Calculated properties

TaCo2Al5 (I4/mmm), (100) surface, 9.7 Å film / r2SCAN / mean nearest-neighbour (NN) spacing 2.469 angstrom / slab thickness d between the centres of the outermost atoms 7.916 angstrom / minimum interatomic distance 2.361 angstrom